Computed values

We ran PBEsol on HSE06 geometries on a substitutional Hf impurity at the Al site neighboring a substitutional Li impurity at the Al site in 2H-aluminium nitride (charge +1, spin 1, about Cs symmetry, nucleus: Al with 4 N at 1.87 to 1.91 Å, 1.91 Å from the atom with the most spin, mean of 2 alike) and found that its ²⁷Al quadrupolar coupling constant is 5.34 MHz and its integrated spin magnetization in the atom's Voronoi volume is 0.003 electrons. When an O atom (neighbours Zn at 1.95 Å (which has 4 O), In at 2.10 Å (5 O), In at 2.20 Å (5 O), In at 2.37 Å (6 O); 1.8 Å from the defect) at an O vacancy (charge +2; the missing O was bonded to 2 In and 2 Zn; nearest metals Zn at 1.8 Å, Zn at 2.0 Å, In at 2.4 Å, In at 2.4 Å and Ga at 3.1 Å) in amorphous 5:1:3 indium-gallium-zinc oxide (1 eV broadening, energy scale calibrated to ZnO's measured peak) is calculated with LAK with a full core hole on r2SCAN geometries (remark: such values missed their lab check; a learned potential made the glass; includes a lasting rearrangement of the glass), the rising-edge energy at 0.25 Mb in the O K-edge absorption spectrum is 531.43 eV, the centroid energy of the O K-edge absorption spectrum between 528 and 548 eV is 538.33 eV, the photon energy of the 1st of 3 absorption maxima at the oxygen K edge is 532.8 eV, the position of the 2nd of 3 oxygen K-edge absorption peaks is 537.9 eV and the O K-edge XAS peak energy E_peak (3rd of 3) is 545.6 eV. When the mean spectrum of 64 random O atoms in amorphous In-Ga-Zn oxide (In:Ga:Zn = 1:3:6) (defect-free, 1 eV broadening, energy scale calibrated to ZnO's measured peak) is calculated with r2SCAN with a full core hole (remark: such values missed their lab check; a learned potential made the glass), the rising-edge energy at 0.25 Mb in the O K-edge absorption spectrum is 532.19 eV, the centroid energy of the O K-edge absorption spectrum between 528 and 548 eV is 538.59 eV and the photon energy at the only peak of the oxygen K-edge X-ray absorption spectrum is 534.8 eV. When a substitutional Mg impurity at the Al site neighboring interstitial H in α-aluminum(III) oxide (net spin 0 μB at charge 0 and 1 μB at charge -1, in a metastable form at charge 0) is calculated with HISS (remark: one charge is never the lowest (negative U); this method missed its lab check), the acceptor level (0/-1) above Ev is 7.08 eV and the acceptor level (0/-1) below Ec is 2.36 eV.